Calculated properties

| crystal | system | method | remark | result |
|---|---|---|---|---|
| V_O–N complex near the a-HfO$_2$/a-InGa$_3$Zn$_2$O$_8$ interface | d$_{int}$ = 2.5 Å (in a-InGa$_3$Zn$_2$O$_8$, from interface #1) | DFT-HSE06 | one site in one model; a metastable level; the glass itself may hold the carrier; includes a wider rearrangement of the stack; this method missed its lab check | transition level above valence band of amorphous InGa3Zn2O8 (+3/+2) 2.48 eV; transition level above valence band of amorphous InGa3Zn2O8 (+2/+1) 2.06 eV |
| V_O–N complex near the a-Al$_2$O$_3$/a-InGa$_3$Zn$_2$O$_8$ interface | d$_{int}$ = 1.1 Å (in a-InGa$_3$Zn$_2$O$_8$, from interface #1) | HISS | one site in one model; includes a wider rearrangement of the stack; the same calculation in HSE06 missed its lab check | transition level above valence band of amorphous InGa3Zn2O8 (+2/-1) 2.75 eV |